* Ni at the Σ7 (321)[-111] symmetric tilt grain boundary in fcc Cu, substituting for Cu 2.6 Å from the boundary plane, one solute atom per 0.96 nm²: r2SCAN meta-GGA (remark: this method missed its lab check) solute segregation energy, referenced to a substitutional site in bulk Cu (negative values favour segregation) 0.04 eV